| formula | symmetry | functional | max. atomic moment [μ_B] | saturation magnetisation μ_0M_s [T] | lowest energy among non-FM spin configurations, referenced to FM [meV per magnetic atom] |
|---|---|---|---|---|---|
| Rb2NiO3 | Cmcm | DFT (r2SCAN) | 1.79 | 0.00 | -301 |